Relaxed structures from a DFT study of an As vacancy near the interface of Al2O3 on cation-terminated In0.5Ga0.5As(001)

They can include metastable forms and reference structures, such as a clean host or a free molecule. Learned potentials proposed many of the starting structures, and made any amorphous part.

A periodic cell (Al116As95Ga56H4In56O196, charge -1), relaxed in HSE06:
523
Lattice="11.849 11.7451 0 -11.849 11.7451 0 0.4268 0.5867 31.418" pbc="T T T"
In -5.344 5.615 0.041
In -5.354 17.387 0.017
Ga -2.765 3.134 0.103
O -4.004 10.559 0.138
O 7.857 10.573 0.119
In 0.507 11.831 0.087
In -11.377 11.856 0.064
Ga -2.779 14.867 0.068
Ga 2.657 3.319 0.244
Ga 2.675 15.034 0.248
In -0.423 6.582 0.275
In -0.448 18.35 0.273
In -5.722 11.781 0.478
In 6.132 11.784 0.459
Ga 2.925 9.143 0.833
Ga -8.953 9.16 0.841
Ga -2.897 9.245 0.844
Ga 8.953 9.258 0.837
As 4.39 4.735 1.523
As 4.389 16.46 1.536
As -1.603 16.439 1.647
As -1.594 4.701 1.673
As -4.204 13.535 1.656
As 7.644 13.529 1.663
As -4.325 7.435 1.768
As 1.55 7.451 1.821
As -10.169 13.403 1.823
As 1.693 13.391 1.838
As -4.323 19.187 1.752
As 1.534 19.199 1.821
As -1.306 10.748 1.873
As 10.541 10.753 1.876
As -7.434 10.605 2.018
As 4.43 10.601 2.009
In 0.04 3.192 3.13
In 0.035 14.939 3.107
In -5.925 14.992 3.078
In 5.925 14.977 3.095
Ga 3.099 6.062 3.203
Ga -2.828 12.085 3.226
Ga 9.015 12.075 3.236
Ga 3.086 17.803 3.199
Ga -2.962 6.051 3.272
In -5.86 8.938 3.292
In 5.995 8.932 3.288
In 0.079 9.089 3.31
Ga -2.968 17.793 3.253
In 0.066 20.836 3.317
Ga -8.854 12.072 3.406
Ga 3.007 12.054 3.412
As 1.683 4.603 4.638
As -4.218 10.512 4.625
As 7.628 10.497 4.634
As 1.667 16.34 4.634
As -1.542 1.807 4.72
As -4.329 4.59 4.706
As -1.542 7.552 4.687
As 4.338 7.566 4.741
As -7.391 13.527 4.718
As 4.462 13.506 4.732
As -1.538 13.563 4.712
As -4.334 16.346 4.698
As -1.56 19.293 4.684
As 4.328 19.308 4.733
As -10.179 10.515 4.796
As 1.682 10.504 4.802
In 0.095 6.091 6.13
Ga -2.893 9.05 6.146
In 6.026 11.936 6.146
In -5.819 11.967 6.129
In 0.07 17.828 6.124
In 0.028 0.276 6.175
Ga -2.929 3.185 6.21
Ga 3.033 3.189 6.181
In -5.886 6.096 6.169
In 5.966 6.098 6.184
Ga -8.837 9.041 6.238
Ga 8.939 9.032 6.164
In 0.037 12.026 6.159
Ga -2.931 14.943 6.199
Ga 3.018 14.917 6.171
Ga 3.021 9.034 6.257
As 1.655 1.719 7.637
As -1.518 4.647 7.625
As -4.281 7.591 7.604
As 7.556 7.581 7.648
As -7.432 10.524 7.624
As -1.537 10.524 7.615
As 10.296 10.51 7.624
As -4.267 13.442 7.646
As 1.661 13.443 7.648
As -1.547 16.405 7.645
As 4.368 16.377 7.635
As 1.63 19.29 7.643
As 4.377 4.645 7.663
As 1.648 7.544 7.668
As 4.424 10.502 7.663
As 7.579 13.413 7.65
In 0.061 3.178 9.134
Ga -2.899 6.124 9.065
In -5.866 9.045 9.104
In 0.042 9.045 9.097
Ga -8.821 11.978 9.086
Ga -2.891 11.978 9.108
Ga 3.025 11.951 9.124
Ga 8.944 11.953 9.132
In -5.858 14.924 9.117
In 0.047 14.914 9.106
In 5.957 14.887 9.088
Ga 3.006 17.827 9.105
Ga -2.928 17.859 9.131
In 0.021 20.767 9.093
Ga 3.002 6.073 9.157
In 5.954 9.002 9.175
As -4.279 4.64 10.498
As -1.542 7.564 10.548
As -10.221 10.503 10.523
As 4.392 19.28 10.545
As 1.632 4.641 10.628
As 4.37 7.504 10.648
As -4.265 10.509 10.561
As 1.662 10.46 10.581
As 7.572 10.479 10.602
As -7.454 13.439 10.552
As -1.523 13.436 10.588
As 4.385 13.428 10.584
As 10.316 13.426 10.583
As -4.312 16.419 10.626
As 1.638 16.381 10.584
As -1.542 19.299 10.6
Ga 2.979 20.743 11.945
Ga 3.041 3.137 12.042
Ga -2.911 9.019 12.01
In -5.814 12.027 12.022
In 0.098 11.958 12.048
Ga -2.892 14.943 12.028
Ga 3.005 14.899 12.036
Ga 8.926 14.945 11.991
In 6.012 17.83 12.024
In 0.024 6.137 12.104
Ga 2.935 8.916 12.106
Ga 8.909 8.983 12.072
In 11.911 11.945 12.063
In 5.991 11.97 12.066
In 0.064 17.842 12.089
In 5.914 6.059 12.231
As -7.475 10.468 13.326
As 4.362 10.429 13.418
As -1.515 10.456 13.449
As 1.621 1.738 13.486
As -1.589 4.619 13.492
As -4.236 7.531 13.499
As 10.284 10.462 13.499
As -4.242 13.52 13.515
As 1.653 13.463 13.532
As 7.583 13.513 13.477
As 4.403 16.357 13.477
As 1.652 19.35 13.537
As -1.497 16.34 13.56
As -4.247 19.28 13.627
As 4.252 4.561 13.657
As 1.574 7.511 13.687
Ga -8.826 11.922 14.741
In -5.895 9.056 14.808
Ga -2.775 12.029 14.834
Ga 3.019 11.877 14.866
Ga 9.006 12.065 14.898
Ga 3.041 17.82 14.925
In 0.231 3.456 15.019
In 5.938 9.077 14.994
In 5.94 14.891 15.011
In -5.859 14.958 15.037
In -0.049 20.719 15.028
Ga -2.833 6.111 15.051
In -0.161 8.916 15.087
In 0.082 14.903 15.099
Ga -2.842 17.764 15.081
In 2.29 5.439 15.447
As -4.231 10.571 16.133
As 1.541 22.442 16.244
As 4.425 7.41 16.326
As 1.583 10.491 16.317
As 7.482 10.759 16.302
As -7.184 13.008 16.287
As 4.515 13.146 16.353
As 10.406 13.519 16.386
As 4.485 19.284 16.356
As -1.428 13.262 16.52
As 7.614 16.282 16.491
As 1.772 16.392 16.485
As -4.206 16.285 16.59
As -1.453 7.314 16.73
As -1.436 19.155 16.655
Ga 2.886 20.782 17.366
Ga -3.058 8.97 17.501
Ga 8.819 9.116 17.471
Ga 2.982 8.899 17.586
Ga 3.095 14.595 17.642
In -5.44 6.429 17.778
In 6.399 6.545 17.767
In 0.299 0.596 17.952
In -5.368 11.929 18.021
Ga -2.913 14.566 17.979
Ga 8.876 14.62 17.983
In 0.51 12.118 18.052
Ga 2.043 5.742 18.188
Ga -8.381 13.698 18.167
O 1.547 19.725 18.158
O 1.619 7.641 18.265
In 6.161 12.117 18.297
In 0.511 17.913 18.264
O -4.557 8.187 18.397
O 7.488 8.169 18.428
O 1.664 2.134 18.557
O 1.64 13.82 18.607
O -3.946 13.226 18.921
O 7.899 13.268 18.925
H -2.211 3.752 19.018
O 3.29 9.909 19.019
O -7.403 15.02 19.03
O 4.348 15.079 18.952
H -2.147 15.422 19.03
O -8.979 9.999 19.058
O -3.156 10.169 19.104
O 8.896 10.18 19.08
O 3.473 5.972 19.527
O 3.389 17.764 19.52
O 0.99 4.747 19.644
O -6.096 10.446 19.617
O 4.436 12.463 19.623
O -7.826 12.577 19.629
Al 1.416 20.721 19.58
Al 0.88 8.258 19.694
Al -4.672 9.341 19.741
O -0.57 9.217 19.799
Al 7.393 9.328 19.776
O 5.988 10.382 19.766
O 0.741 16.359 19.754
Al -7.119 16.529 19.815
Al 4.596 16.583 19.788
O -5.708 17.589 19.786
O 6.077 17.591 19.786
O 11.696 11.834 19.912
O -0.245 21.133 19.889
Al 1.264 3.034 20.024
O -0.178 11.663 19.962
Al -1.709 10.642 20.103
Al 10.284 10.672 20.127
Al 4.224 10.78 20.144
Al -7.834 10.865 20.099
Al 1.195 14.696 20.069
O -0.019 18.719 20.462
Al 4.433 14 20.576
O -0.008 7.071 20.697
Al -3.797 13.207 20.746
Al 8.077 13.26 20.738
Al -7.4 14.023 20.714
O -0.273 2.605 20.777
O -0.329 14.213 20.825
O 2.257 8.311 20.863
O -5.525 13.927 20.934
O 6.339 13.985 20.905
O 2.318 20.068 20.949
Al 3.19 6.867 21.01
Al 3.124 18.55 21.002
O 2.671 2.98 21.116
O -2.236 12.255 21.09
O 9.652 12.291 21.113
O 2.64 14.685 21.094
Al 0.542 5.531 21.166
O 7.298 8.212 21.198
O -4.704 8.276 21.201
Al 0.49 17.264 21.225
Al -5.644 6.727 21.346
Al 6.305 6.724 21.346
Al -0.772 20.104 21.339
O -7.003 15.783 21.43
O 4.796 15.784 21.378
O -2.2 21.305 21.394
Al -0.949 8.428 21.459
O -2.328 9.661 21.496
O -3.234 14.836 21.501
O 8.633 14.885 21.483
Al -0.368 12.541 21.584
Al 11.494 12.654 21.599
O -8.627 10.636 21.768
O 3.285 10.628 21.784
Al -1.49 3.325 21.897
O 2.202 5.686 21.949
O -4.447 11.907 21.926
O 7.435 11.989 21.939
Al -1.495 15.01 21.938
Al -5.037 15.423 21.94
Al 6.763 15.464 21.898
O 4.647 6.957 21.95
O 2.147 17.406 21.993
O 4.573 18.682 21.995
O -0.83 4.957 22.156
O -7.466 12.897 22.205
O 4.371 12.973 22.184
O -0.857 16.652 22.208
O 6.979 17.218 22.339
Al 2.177 9.289 22.364
O -10.536 12.712 22.369
O 1.294 12.657 22.377
Al 3.111 15.831 22.437
O -4.838 17.189 22.36
Al 3.108 4.134 22.454
O -2.033 7.437 22.491
Al -3.438 8.612 22.534
O 0.345 9.129 22.496
O -1.883 19.158 22.476
Al -3.278 20.32 22.497
O 0.399 20.8 22.544
Al 2.208 21.005 22.453
Al -5.784 12.81 22.643
Al 6.056 12.878 22.6
Al -2.81 11.46 22.786
Al 9.056 11.534 22.795
Al -8.942 12.095 22.835
Al 2.936 12.114 22.796
O -0.942 11.466 23.019
O 10.941 11.471 22.997
O -0.774 2.354 23.204
O -0.789 14.108 23.282
Al -1.527 6.05 23.432
O -5.258 14.428 23.377
O 6.599 14.48 23.354
O 2.903 8.113 23.542
Al -1.511 17.775 23.471
O 1.645 3.797 23.602
O 1.654 15.489 23.614
O 2.92 19.867 23.634
O 4.196 4.797 23.706
O -3.308 9.985 23.724
O 8.624 9.993 23.654
O 4.193 16.519 23.694
Al 1.097 2.099 23.769
Al 3.85 6.599 23.806
Al 0.021 10.279 23.823
Al 1.074 13.803 23.773
Al 3.824 18.317 23.806
O -4.183 19.46 23.833
Al 0.013 21.997 23.801
O -4.278 7.713 23.864
O -2.944 12.894 23.943
Al -4.504 5.994 24.022
O 1.842 10.348 24.028
O 8.916 12.942 23.951
Al -4.503 17.758 24.041
O 1.862 22.122 24.043
O -2.84 5.197 24.212
O 2.841 13.034 24.345
O -2.839 16.946 24.253
O -0.079 6.397 24.407
O -5.606 12.196 24.401
O 6.241 12.244 24.372
O -9.005 13.067 24.352
O -0.052 18.101 24.436
Al -4.434 13.502 24.605
Al 7.405 13.55 24.585
Al 1.21 5.159 24.713
O 5.325 6.858 24.717
Al 1.222 16.845 24.729
O 5.265 18.556 24.78
Al -1.494 13.439 24.907
Al 10.369 13.466 24.892
Al 2.438 8.979 25.02
Al -3.666 8.952 25.135
Al 8.231 8.976 25.084
Al 2.441 20.755 25.085
O 0.293 1.5 25.216
O 2.653 6 25.226
O -0.794 9.589 25.224
O 0.282 13.187 25.226
Al -6.758 16.423 25.236
Al 5.076 16.466 25.244
O -5.004 16.562 25.237
O 6.849 16.568 25.238
O -0.768 21.332 25.225
O 2.66 17.687 25.256
O -5.478 9.558 25.443
O 6.408 9.587 25.385
O -2.361 7.594 25.561
O -2.322 19.347 25.552
Al -3.265 4.172 25.705
Al -0.426 7.804 25.686
Al -3.268 15.903 25.72
Al -0.405 19.528 25.688
O -1.56 3.398 25.764
Al 6.131 11.269 25.847
O -1.571 15.115 25.807
Al -6.435 8.166 25.926
Al 5.444 8.203 25.874
Al -5.728 11.244 25.892
Al -8.118 13.245 25.884
Al 3.735 13.243 25.866
O -3.969 14.28 26.05
O -7.189 14.808 25.962
O 4.657 14.818 25.957
O 3.761 8.784 26.148
O 7.89 14.294 26.051
O 1.282 8.339 26.159
O 1.283 20.078 26.193
O 3.753 20.544 26.216
O 1.067 4.357 26.292
O -2.071 12.268 26.301
O 9.807 12.279 26.276
O 1.069 16.058 26.318
O 4.629 11.85 26.53
O -7.23 11.856 26.553
O -3.225 9.722 26.712
O 8.643 9.738 26.675
Al -1.534 10.529 26.695
Al 10.338 10.534 26.682
Al 0.774 1.087 26.828
Al 0.784 12.807 26.833
O 4.555 5.397 26.875
O 4.562 17.128 26.923
Al 2.651 5.149 26.996
O -0.676 6.606 27.039
Al 2.65 16.868 27.02
O -0.671 18.329 27.045
Al -2.433 18.423 27.044
O 0.293 22.956 27.049
Al -0.389 3.704 27.081
Al -2.441 6.681 27.062
O -5.24 7.482 27.099
O 6.61 7.508 27.064
O 0.277 11.195 27.06
O -9.421 13.27 27.117
O 2.435 13.252 27.111
Al -0.389 15.418 27.105
O -4.865 12.08 27.241
O 6.994 12.086 27.205
O -3.083 5.067 27.251
O -3.109 16.826 27.251
Al -3.356 13.068 27.396
Al 8.508 13.052 27.361
Al 2.64 8.135 27.54
Al 2.629 19.867 27.585
Al 4.884 15.43 27.724
Al -6.979 15.453 27.726
O -0.262 2.107 27.857
O -0.258 13.817 27.877
O 1.956 6.499 27.953
Al -4.181 8.854 28.05
Al 7.674 8.872 28.009
O 1.951 18.222 27.977
Al 5.623 6.374 28.099
Al 5.631 18.088 28.136
O 3.123 3.856 28.189
O -0.987 9.462 28.201
O 3.133 15.573 28.208
O -0.984 21.232 28.202
O 4.206 7.61 28.35
Al 5.451 12.143 28.343
Al 0.302 6.242 28.431
O 6.102 9.736 28.427
Al -6.406 12.177 28.37
Al 0.293 17.965 28.444
O -2.952 19.242 28.447
O 4.199 19.333 28.385
O -2.954 7.478 28.482
O -5.74 9.704 28.478
O -6.921 13.893 28.479
O 4.941 13.865 28.465
O 8.841 14.443 28.518
O -3.121 14.461 28.526
O -5.583 16.411 28.458
O 6.303 16.371 28.462
O 2.01 9.548 28.647
Al 0.412 10.411 28.596
Al 0.402 22.198 28.605
O -0.061 4.531 28.673
Al -3.848 16.013 28.715
Al 8.043 15.984 28.717
O -0.065 16.253 28.693
O 1.995 21.307 28.667
O 9.26 12.091 28.829
Al -8.75 13.744 28.756
Al 3.111 13.72 28.75
O -2.581 12.11 28.869
O -8.107 11.941 29.145
O 3.749 11.919 29.131
Al 10.591 13.188 29.215
Al -1.183 13.105 29.252
Al -6.635 8.567 29.436
Al 5.227 8.59 29.399
Al -1.825 20.246 29.44
Al -1.819 8.492 29.459
O -3.351 9.541 29.504
O 8.478 9.537 29.486
O 6.186 7.13 29.736
O -0.359 7.213 29.674
Al -8.791 10.503 29.747
Al 3.063 10.489 29.74
O -0.034 11.743 29.727
O -0.378 18.952 29.671
O -0.068 23.55 29.706
O -5.675 7.1 29.772
Al -3.764 11.185 29.789
Al 8.089 11.184 29.772
O -5.319 12.058 29.847
O 6.537 12.056 29.828
O 1.733 2.162 29.905
O 1.738 13.87 29.906
Al 0.648 3.56 30.016
Al 0.658 15.275 30.025
O -3.531 4.747 30.444
O -3.546 16.517 30.439
O -0.952 2.707 30.554
O -7.662 9.39 30.574
O 4.206 9.385 30.559
O -0.947 14.416 30.552
H -7.729 15.004 30.68
H 4.141 14.963 30.695
O 1.491 4.666 31.073
O 1.507 16.371 31.082
O -1.406 8.77 31.195
O -9.698 10.791 31.224
O 2.169 10.766 31.224
O -1.409 20.537 31.175
